DFT results

| Compound | Case | Functional | Remark | Log10 of the uptake rate on Ru(0001) over that on SiOCH (250 °C) |
|---|---|---|---|---|
| pristine Ru(0001) against a methylated amorphous SiO2 model of SiOCH bearing 2.8 Si-CH3 and 1.4 OH groups per nm² | initial uptake of bis(ethylcyclopentadienyl)ruthenium after the inhibitor butanoic acid (100 Pa; a layer with a one-molecule gap in each cell wherever it stays, which leaves SiOCH with none), under 10 Pa of precursor | transition-state theory on r²SCAN+rVV10 (no better than guessing on published processes) | this method missed its lab check on sticking probabilities; first steps on ideal surfaces, not a film's selectivity; one patch of a glass that a learned potential made; the slab may have a lower form; this approach missed its lab check on selectivity; uptake on Ru(0001) is rough; uptake on SiOCH may be too high | 0.1 |